According to DFT-HSE06, Au1 I1 K2 in Fm-3m, no. 225 has a calculated lowest direct bandgap of 2.931 eV.
According to DFT-HSE06, Cl3 I3 La2 in P-6, no. 174 has a calculated lowest direct bandgap of 3.861 eV and a hole effective mass (harmonic mean over directions) of 0.767 mₑ.